Calculated properties

r2SCAN predicts that Cs2Mg2Be3F12 (space group P213) has a cell volume per atom of 13.4 Å3/atom.
diffusion Monte Carlo on cohesion (with LDA's fixed nodes, against r2SCAN+rVV10) predicts that Ca$_{2}$Si (space group #85) has a DMC correction to the cohesive energy of -0.50 eV atom⁻¹.
r2SCAN predicts that Fe$_{2}$MnGa (space group #123) has a max. atomic moment of 3.16 μ_B, a magnetization of 1.88 T, a magnitude of the spin polarisation of the Fermi-level density of states of 68 % and an energy of the lowest non-ferromagnetic order relative to the ferromagnetic state of 29 meV per magnetic atom.
r2SCAN predicts that Ni$_{2}$Pd$_{3}$Cu$_{2}$Au (space group #99) has a net magnetic moment μ of 0.00 μB per atom.
r2SCAN gives LiBaAcIrO$_{6}$ (space group #216) a cell volume per atom of 12.8 Å3/atom.
r2SCAN gives Sr$_{2}$ZrSe$_{4}$ (space group #11) a calculated band gap of 0.91 eV.
r2SCAN gives the (201) L10 FePd surface (space group #123) a WF of 4.33 eV.
derived from the RPA on the spins' coupling (on r2SCAN+U's orbitals) gives Sr2Fe2O5 (space group Ima2) an energy gain of the best antiparallel spin arrangement over parallel alignment in the random phase approximation of 215 meV per magnetic atom.
r2SCAN predicts that Cu2MnAl-type Ti$_{2}$MnAl has a net magnetic moment μ of 0.01 μB per atom.
r2SCAN+U+rVV10 gives LiCr$_{5}$Si$_{8}$O$_{24}$ (space group #5) a bulk elastic modulus of 148 GPa.
r2SCAN gives Y$_{2}$TiO$_{5}$ (space group #14) (spin polarization neglected) a cell volume per atom of 12.3 Å3/atom.
r2SCAN+U predicts that Cu2ZnNiO5 (space group P2/m) (remark: the magnetic order is undecided) has a max. atomic moment of 1.62 μ_B, a magnetization of 0.00 T, a magnitude of the spin polarisation of the Fermi-level density of states of 0.00 % and an energy of the lowest non-ferromagnetic order relative to the ferromagnetic state of -41 meV per magnetic atom.
r2SCAN+U+rVV10 gives Fe$_{3}$(OH)$_{9}$·H$_{2}$O (space group #146) a bulk elastic modulus of 62 GPa.
r2SCAN+rVV10 gives Zn$_{3}$O$_{2}$Se (space group #4) an enthalpy of formation of -1.34 eV atom⁻¹.
r2SCAN gives Sc$_{2}$Ta$_{2}$N (space group #2) (remark: the magnetic order is undecided) a max. atomic moment of 0.14 μ_B, a magnetization of 0.02 T, a magnitude of the spin polarisation of the Fermi-level density of states of 2 % and an energy of the lowest non-ferromagnetic order relative to the ferromagnetic state of 3 meV per magnetic atom.
r2SCAN+rVV10 gives the (210) NaCdBi surface (space group #62) a surface energy γ of 0.49 J/m2.